Calculated properties

At the SOGGA level, Bi incorporated on the Sn sublattice (Bi_Sn) in SnAl4O7 [#31] (substitution level 1/4) shows a total magnetization of the cell of 1.001 Bohr magnetons. At the DFT-r2SCAN level, Cr incorporated on the In sublattice (Cr_In) in cubic indium(III) nitride (substitution level 1/16) (remark: doubtful: the moment doesn't fit the electron count, so bands are partly filled on this k-mesh) shows a total magnetization of the cell of 2.037 Bohr magnetons and a largest atomic spin magnetic moment of 1.776 Bohr magnetons. According to r2SCAN+D3(BJ), As incorporated on the O sublattice (As_O) in lithia [#225] (substitution level 1/16) has a total magnetization of the cell of 1 Bohr magnetons and a largest atomic spin magnetic moment of 0.347 Bohr magnetons. At the DFT-HSE06 level, neutral antisite Ir on the Co sublattice (Ir_Co) in W2Ir3Co3 [#187] (supercell of 24 atoms) (remark: doubtful) shows a total magnetization of the cell of 11.99 Bohr magnetons. At the MGGAC level, O substituting for Cl (site 3 of 3) in TiN3Cl3 [P-1] (16.7% O) shows a total magnetization of the cell of 0.999 Bohr magnetons and a largest atomic spin magnetic moment of 0.400 Bohr magnetons. According to DFT-r2SCAN, Fe incorporated on the Ni sublattice (Fe_Ni) in Ni2Mn3O8 [#12] (substitution level 1/8) has a total magnetization of the cell of 18 Bohr magnetons and a largest atomic spin magnetic moment of 3.552 Bohr magnetons. At the Hartree-Fock level, Sb incorporated on the Te sublattice (Sb_Te) (site 1 of 3) in MgCdSTe [#156] (substitution level 1/12) (remark: doubtful: a missing or small moment may come from starting with too little spin, or none) shows a total magnetization of the cell of 0.000 Bohr magnetons and a largest atomic spin magnetic moment of 0.000 Bohr magnetons. According to DFT-HSE06, Cl incorporated on the F sublattice (Cl_F) (next to 1 Co) in BiCo2F9 [#150] (substitution level 1/27) (remark: not the ground state) has a total magnetization of the cell of 24 Bohr magnetons and a largest atomic spin magnetic moment of 3.307 Bohr magnetons. At the HSEsol level, Cl incorporated on the O sublattice (Cl_O) in copper aluminate spinel (substitution level 1/16) shows a total magnetization of the cell of 3 Bohr magnetons and a largest atomic spin magnetic moment of 0.795 Bohr magnetons. At the DFT-r2SCAN level, Sc incorporated on the Ta sublattice (Sc_Ta) in M'-type yttrium tantalate (substitution level 1/4) shows a total magnetization of the cell of 2 Bohr magnetons and a largest atomic spin magnetic moment of 0.723 Bohr magnetons. According to DFT-PBEsol, neutral antisite In on the Ni sublattice (In_Ni) in LiZrNiIn [#216] (supercell of 32 atoms) (remark: doubtful: the moment doesn't fit the electron count, so bands are partly filled on this k-mesh) has a total magnetization of the cell of 1.571 Bohr magnetons and a largest atomic spin magnetic moment of 0.130 Bohr magnetons. At the DFT-PBEsol level, K incorporated on the Sr sublattice (K_Sr) in BaSrBiAt [#160] (substitution level 1/7) (remark: doubtful) shows a total magnetization of the cell of 0.500 Bohr magnetons and a largest atomic spin magnetic moment of 0.071 Bohr magnetons. At the DFT-r2SCAN level, Mg incorporated on the Pt sublattice (Mg_Pt) in MgAgAs-type TiPtGe (substitution level 1/8) shows a total magnetization of the cell of 2 Bohr magnetons and a largest atomic spin magnetic moment of 0.485 Bohr magnetons. At the WC level, Hf incorporated on the Lu sublattice (Hf_Lu) in YLu2TaO7 [#63] (substitution level 1/8) shows a total magnetization of the cell of 1 Bohr magnetons and a largest atomic spin magnetic moment of 0.281 Bohr magnetons. According to TM, In incorporated on the Ge sublattice (In_Ge) in post-perovskite magnesium metagermanate (doped with 8.33% indium) has a total magnetization of the cell of 1 Bohr magnetons and a largest atomic spin magnetic moment of 0.080 Bohr magnetons. According to DFT-PBEsol, In incorporated on the Tb sublattice in Ba2TbSbO6 [Fm-3m, no. 225] (1 in 4) has a total magnetization of the cell of 18.07 Bohr magnetons and a largest atomic spin magnetic moment of 5.793 Bohr magnetons.